optB88-vdW gives a substitutional Co impurity at the Pt site in tetragonal Pt$_2$Pd (#139) (1 out of 18) a density of states within about 0.4 eV of the Fermi energy of 1.489 states/eV per atom, a spin polarization near E$_F$ of -7.82 % and a maximum atom-resolved spin moment of 2.060 μB.
LDA predicts that Rh2O3(II)-type Fe2O3 (Pbcn) has a density of states within about 0.4 eV of the Fermi energy of 1.410 states/eV per atom, a spin polarization near E$_F$ of -32.62 % and a maximum atom-resolved spin moment of 3.002 μB. In experiments on Fe2O3 (α, corundum, R-3c), the ordered moment is 5 μB (for Fe).
PBEsol gives a substitutional Zr impurity at the La site in tetragonal SrLaRh$_5$As$_2$ (#123) (1 out of 4) a density of states within about 0.4 eV of the Fermi energy of 0.503 states/eV per atom.
r2SCAN+SOC predicts that monoclinic Mg$_9$La$_{16}$Y$_2$ (#12) (near pair) has a density of states within about 0.4 eV of the Fermi energy of 1.152 states/eV per atom.
PBEsol predicts that a neutral Ti vacancy defect (site 1 of 2) in monoclinic ZrTi$_4$NbN$_6$ (#10) (24-atom supercell) has a density of states within about 0.4 eV of the Fermi energy of 0.364 states/eV per atom.
r2SCAN predicts that Cd substituting for Sn in Nb6FeSn2 (P31m) (1 in 6) has a density of states within about 0.4 eV of the Fermi energy of 0.766 states/eV per atom.
LDA predicts that Ni substituting for Ge in WGe2 (I4/mmm) (25% Ni) has a density of states within about 0.4 eV of the Fermi energy of 0.862 states/eV per atom.
TM gives Cu6NbO8 (Fm-3m) a density of states within about 0.4 eV of the Fermi energy of 0.553 states/eV per atom.
PBEsol predicts that a substitutional I impurity at the Te site (site 1 of 3) in trigonal Zr$_5$Te$_6$ (#164) (1 out of 18) has a density of states within about 0.4 eV of the Fermi energy of 0.614 states/eV per atom.
PBEsol predicts that a substitutional Co impurity at the vanadium site in rhombohedral vanadium(III) oxide (1 out of 16) has a density of states within about 0.4 eV of the Fermi energy of 0.590 states/eV per atom, a spin polarization near E$_F$ of 19.29 %, a total magnetization of the cell of 16.96 μB and a maximum atom-resolved spin moment of 1.632 μB.
LDA gives Ge substituting for Al in hcp Al (P63/mmc) (2.08% Ge) a density of states within about 0.4 eV of the Fermi energy of 0.434 states/eV per atom.
PBEsol gives cubic Sr$_3$GaO (#221) a density of states within about 0.4 eV of the Fermi energy of 0.703 states/eV per atom, a Voigt–Reuss–Hill shear modulus of 22.40 GPa, a Young's modulus E in the Hill approximation of 57.19 GPa, a stiffness matrix element C11 of 60.99 GPa, a stiffness matrix element C12 of 33.56 GPa and a stiffness matrix element C44 of 31.11 GPa.